First-principles data

Q: What does HSE06 give for monoclinic HgSnZn2Te4 (C2/m)?
A: The elastic Debye temperature is 196.0 K.

Q: What does LDA give for monoclinic W2S3O3 (C2/m)?
A: The density of states within about 0.4 eV of the Fermi level is 0.160 states/eV per atom.

Q: What does MS-B86bl give for RuCuSn (P4/nmm)?
A: The calculated band gap is 0.00 eV.

Q: What does HSE06 give for cubic Pt (Fm-3m) (uniaxial strain ∥ [111]: +1%)?
A: The density of states within about 0.2 eV of the Fermi level is 1.400 states/eV per atom and the mean Fermi velocity is 5.090 10⁵ m/s.